DFT results

ZnN₂H₄Te in P2₁ / DFT-PBE / density 3.31 g/cm3 / energy relative to competing phases 137 meV/atom / energy of cohesion 3.09 eV/atom
NbBe₄B in P-6m2, no spin / DFT-r2SCAN / density 4.36 g/cm3 / energy of cohesion 4.84 eV/atom / D(EF) 0.18 per eV per atom
La₂IrO₆ in P2₁/c / DFT-r2SCAN / density 7.12 g/cm3 / energy of cohesion 6.03 eV/atom
LiCaAlAs₂ in P3m1 / DFT-r2SCAN / density 3.52 g/cm3 / energy relative to competing phases -7 meV/atom / energy of cohesion 3.60 eV/atom
H3B7O9 in R3 / DFT-PBE / density 0.72 g/cm3 / energy relative to competing phases 30 meV/atom / energy of cohesion 6.00 eV/atom
lithium cyanide (LiCN) in I4mm / DFT-r2SCAN / density 1.39 g/cm3 / energy of cohesion 4.93 eV/atom [observed: LiCN (Pnma): density = 1.075 g/cm³ (298 K)]
Sm₂TiN₃ in P-3m1 / DFT-PBE / density 7.89 g/cm3 / energy relative to competing phases 154 meV/atom / D(EF) 0.28 per eV per atom
beryllium silicate (Be₂SiO₄) in Cmmm / DFT-r2SCAN / density 3.58 g/cm3 / energy relative to competing phases 444 meV/atom / energy of cohesion 5.94 eV/atom [observed: Be2SiO4 (phenakite, R-3): density = 2.95 g/cm³ (from specific gravity)]
YPd₂O₄ in I4₁/a / DFT-PBE / density 7.16 g/cm3 / energy relative to competing phases -54 meV/atom / energy of cohesion 5.05 eV/atom / D(EF) 0.50 per eV per atom
Zr5Al3O in P63/mcm / DFT-r2SCAN / density 5.58 g/cm3 / energy relative to competing phases 31 meV/atom / energy of cohesion 5.69 eV/atom / D(EF) 0.53 per eV per atom
Ba₆Pr₂Ga₄O₁₅ in Cmc2₁, no spin / DFT-r2SCAN / density 6.31 g/cm3
Ni6Ga2Si in P-62m / DFT-PBE / density 8.23 g/cm3 / energy relative to competing phases 25 meV/atom / energy of cohesion 4.65 eV/atom / D(EF) 0.64 per eV per atom